Calculated properties

| formula | method | result |
|---|---|---|
| PF3 adsorption on Si-terminated MnP-type RhSi(011), axes ordered b < a < c | rev-vdW-DF2 | minimum adsorbate–surface P–Rh distance 2.22 angstrom; longest intra-adsorbate F-P bond length 1.59 angstrom |
| PF2 adsorbed on Rh(111) | rev-vdW-DF2 | minimum adsorbate–surface P–Rh distance 2.19 angstrom; r(F–P) within the adsorbate 1.60 angstrom |